DFT results

GGA-PBEsol run on α-cristobalite SiO2(101) surface with 4.9 single silanol groups per nm², band of the antisymmetric deformation of CH3 bonded to N (12 modes per cell) at the reacting site before the step O-Mo(NMe2)3* → O-MoH(NMe2)2* + MeN=CH2 (earlier: Mo(NMe2)4 binds at O-H and loses NMe2 as HNMe2), simulation cell of 1.6 nm² (remark: not checked against measurements; rough, from few k-points) finished: in-plane IR intensity per cell (x + y) = 72 km/mol
harmonic transition-state theory on r²SCAN+rVV10//rev-vdW-DF2 run on reaction SiF* → F* + Si* on Si-terminated tetragonal WSi2(112) precovered with 12.1 O per nm², A = 1.24 nm² (remark: the same calculation in rev-vdW-DF2 missed its lab check on clean surfaces' barriers; the surface itself rearranges; the layer rearranges into a higher form than its reference, and a lower one may exist; an adsorbed state may be short-lived; may include a further rebuilding of the surface) finished: lg(k_fwd/s⁻¹) at 200 °C = 6.1, lg(k_fwd/s⁻¹) at 300 °C = 7.2, lg(k_fwd/s⁻¹) at 400 °C = 8.0
TASK run on O vacancy with 2 added H atoms near the amorphous Al2O3/amorphous In3GaZn2O8 interface, 0.4 angstroms inside the Al2O3 (amorphous) from interface 1 (remark: one site in one model; one charge is only metastable; the passivant doesn't stay bonded at the defect; its depth differs with its charge; the same calculation in HSE06 missed its lab check) finished: E(+3/+2) − EV, with EV of amorphous In3GaZn2O8 = -0.52 eV
DD-PBE0 on HSE06 geometries run on bixbyite In2O3, silver-on-indium substitution, charge +1, spin 1/2, on the In site with 6 O at a mean 2.18 Å, about Ci symmetry, nucleus: In with 6 O at 2.11 to 2.22 Å, 3.84 Å from the atom with the most spin, mean of 2 alike (remark: the isotropic part lacks core polarization) finished: ¹¹⁵In isotropic hyperfine constant = -7.85 MHz, b(¹¹⁵In) (A∥ = a + 2b) = 0.67 MHz
r²SCAN ΔSCF on r²SCAN+rVV10 geometries run on hydroxylated m-HfO2(001) at a bridging OH coverage of 7.6 nm⁻², O atom (bonded to Ru, and to Hf of the surface) of intact adsorbed RuO4, 0.95 nm⁻² coverage (remark: its lab check passed, but had no case like this) finished: ΔBE_initial(O 1s) vs. substrate peak = 2.63 eV
r²SCAN+rVV10 run on wurtzite AlN(0001) capacitor with shorted NiAl(110) electrodes, 8 cation planes thick, CsCl-type NiAl strained to fit the film, abrupt single-domain model, polarized from bottom to top, with one N moved from the film's outermost layer into the electrode at the bottom interface, one per 42 Å², neutral cell, planes counted from the interface that the polarization points away from (remark: not checked against measurements; the electrode is strained by up to 6.0%; an electrode reconstructed) finished: average cation Bader charge in cation layer 7 = 2.39 e, average cation Bader charge in cation layer 8 = 2.28 e
PBEsol ΔSCF on r²SCAN+rVV10 geometries run on hydroxylated monoclinic ZrO2(-111), with 4.5 bridging OH per nm², C atom (bonded to 3 H and C; one of 2 alike) of intact adsorbed Ru(EtCp)2, coverage 0.75 per nm² (remark: its lab check passed, but had no case like this) finished: C 1s binding energy (referenced to the vacuum level of the adsorbate-free surface, calibrated to one measured line) = 289.84 eV
PBEsol on r²SCAN geometries run on Ta2C in P-3m1, iridium diffusion by exchange with a vacancy, substitutional on the Ta site, paired with a Ta vacancy, chemical potentials limited by the elemental phases or spontaneous vacancy formation, competing compounds neglected (remark: the same calculation in r2SCAN missed its lab check; diffusion in real samples may be far faster) finished: Q with thermal equilibrium vacancies (Ta-rich limit) = 7.69 eV, Q with thermal equilibrium vacancies (C-rich limit) = 6.69 eV
HISS run on an As vacancy with added N near the interface of Al2O3 on As-terminated GaAs(001), 0.7 Å into the GaAs from interface 1, the upper As-terminated (001) face of GaAs against Al2O3 (remark: one site in one model; shallow levels aren't counted) finished: energetically favoured charge state with EF at the top of the GaAs valence band = 1 e, most stable defect charge when the Fermi energy is at the bottom of the GaAs conduction band = 0.00 e
B3LYP-D4/C-PCM with no outer waters run on aqueous [Cr(C3H2O4)2(H2O)2]⁻, octahedral, quartet, ligand bound by 4 carboxyl O; ligand, in any protonation state: malonate finished: bond length r(O-H) at the H bearing the most positive charge = 0.972 Å, zero-point energy (ZPE) = 421.2 kJ mol⁻¹, coordination number of Cr = 6
harmonic transition-state theory on optB88-vdW//rev-vdW-DF2 run on the reaction N2O* → NO* + N* on Ru(0001) precovered with 1.9 (MeCp) per nm², 1.59 nm² cell (remark: the same calculation in rev-vdW-DF2 missed its lab check on clean surfaces' barriers) finished: lg(k_fwd/s⁻¹) at 200 °C = 11.3, lg(k_fwd/s⁻¹) at 300 °C = 11.6, lg(k_fwd/s⁻¹) at 400 °C = 11.8, log₁₀(k_−1/s⁻¹), reverse step, per site with θ = 1 for each reacting adsorbate, T = 300 °C = -7.2, base-10 logarithm of the reaction probability per incident gas molecule at 300 °C, if not blocked by the layer = 0.0
HSE06 hybrid DFT run on a regular C-C bond with added NH near the interface of SiO2 on the polar faces of 4H-SiC (model 4), 1.1 Å into the 4H-SiC from interface 1, the Si face, (0001), of 4H-SiC against SiO2 (remark: one site in one model; the defect moves or rebonds away from this site) finished: net spin magnetic moment in charge state 0 = 0.00 Bohr magnetons